Simulation summary

Within HSE, Bi4O4TeSe (Cmmm) (remark: doubtful: it includes the strain energy of another functional's geometry) is found to have a formation energy referenced to the I4/mmm phases of Bi₂O₂Se and Bi₂O₂Te of 8.616 meV per atom.